Computed values

crystal  symmetry  system  method  result
CuZrSn  P63mc  -  DFT (PBEsol)  lowest optical phonon at the zone centre (negative if imaginary) 89.95 cm⁻¹; resistivity from phonons at 300 K (in the basal plane) 111.4 μΩ cm; resistivity from phonons at 300 K (along c) 22.93 μΩ cm; electron-phonon coupling constant λ 0.344; electrons' mean free path at 300 K 5.717 nm
HgSn2Pb2Te5  Cm, No. 8  -  r2SCAN+SOC  volume 34 Å³/atom
Pt4Si3Ge  Pm  -  MS-B86bl  density of states within about 0.2 eV of the Fermi level 0.224 states/eV per atom
TeO2  Pmc21  -  PET-MAD-S 1.6+D3(BJ) (machine-learned potential)  lowest optical phonon at the zone centre (negative if imaginary) -52.55 cm⁻¹
Ba2CdO3  C2/c  -  DFT (r2SCAN)  volume 19 Å³/atom
Al3Rh2Ir  P4/mmm, No. 123  -  AM05+SOC  density of states within about 0.2 eV of the Fermi level 0.273 states/eV per atom
AgBaO4  P-1, No. 2  -  hybrid DFT (HSE06)  lowest optical phonon at the zone centre (negative if imaginary) 59.24 cm⁻¹
Ga6AlAsSb6  Imm2  +0.5% uniaxial strain along [100]  DFT (r2SCAN)  lowest optical phonon at the zone centre (negative if imaginary) 41.18 cm⁻¹